At the r²SCAN level, W [I4/mmm, no. 139] (remark: doubtful: the cell is unstable against strain in DFT) shows a C11 of 586.7 GPa, a C12 of 126.4 GPa, a C13 of 216.8 GPa, a C33 of 430.7 GPa and a C44 of 32.41 GPa.